First-principles data

At the DFT-HSE06 level, ordered Hf₀.₂Ti₀.₈S₂ (space group C2/m, No. 12) (-1.6% biaxial strain parallel to (001)) shows a calculated band gap of 0.65 eV. According to DFT-r2SCAN, ordered W₁.₅Mo₁.₅Sn₀.₅Ge₀.₅ (space group R3, No. 146) has a ρ(300 K) of 18.1 μΩ cm.